Within GGA-PBEsol, Al2Ga2N2AsSb (#25) (remark: doubtful: the cell and its end members may not have kept one structure) is found to have a formation energy referenced to the Pmm2 phases of Al4N2AsSb and Ga4N2AsSb of -44.98 meV/atom.